r2SCAN+rVV10, from the Fermi surface run on hexagonal La3TiSb5 (P63/mcm) finished: mean plasma frequency = 3.07 eV
r2SCAN run on tetragonal NbS (I41md) finished: energy above competing phases = 69 meV/atom, states at Fermi level = 0.52 per eV per atom
r2SCAN run on LiMgTcSi (P4/nmm) finished: formation energy = -0.2 eV/atom
r2SCAN run on tetragonal NaPdH2 (P4/mmm) finished: volume = 11 Å³/atom
r2SCAN+rVV10 run on monoclinic ClF (P21/c) finished: volume = 18 Å³/atom
r2SCAN run on hexagonal ScMoC2 (P63/m) finished: formation energy = -0.5 eV/atom
r2SCAN+rVV10 run on Sc3As2Te (P-3m1) finished: magnetic moment = 0.0 μB/atom
PBEsol run on LaIrAsO (P4/nmm) finished: logarithmic mean energy of the phonons that couple = 13.5 meV, London penetration depth without defects = 75 nm, coherence length without defects = 669 nm, product of λ and the phonons' mean square energy = 157 meV²
r2SCAN run on CsZn4GeAs2 (P4/mmm) finished: formation energy = -0.3 eV/atom
r2SCAN, of the electrons alone run on tetragonal ZnBe3Te4 (I-42m) finished: refractive index = 2.672, birefringence = 0.012
r2SCAN+rVV10 run on Ag2PdCl4 (P4/mmm) finished: formation energy = -0.6 eV/atom
r2SCAN with independent particles and HSE06's gap, at 589 nm run on monoclinic TiTa2O7 (Cm) finished: birefringence at 589 nm, if that lies below the direct gap = 0.056, refractive index at 589 nm, if that lies below the direct gap = 2.17